1. H_i near the a-La₂O₃/a-SiO₂ interface, 1.8 Å from interface 2 in a-La₂O₃, bonded to 1 O for q = +1 and to 3 La for q = -1: TASK (remark: one site in one model; a metastable level in HSE06; includes a wider rearrangement of the stack; the H stays a proton, with its electrons on the stack's own atoms; not converged with the cell's size; the same calculation in HSE06 missed its lab check) transition level above valence band of amorphous La2O3 (+1/0) 3.64 eV
2. missing O atom near the interface of amorphous La₂O₃ with amorphous HfO₂, within a-La₂O₃, 2.3 Å beyond interface 1, first shell of 4 La: HSE06 (remark: one site in one model; a metastable level; the glass itself may hold the carrier; includes a wider rearrangement of the stack; a lower structure may be missing; this method missed its lab check) transition level above valence band of amorphous La2O3 (+2/+1) 3.84 eV, transition level below conduction band of amorphous La2O3 (+2/+1) 0.88 eV, transition level above valence band of amorphous HfO2 (+2/+1) 4.53 eV, transition level below conduction band of amorphous HfO2 (+2/+1) 1.02 eV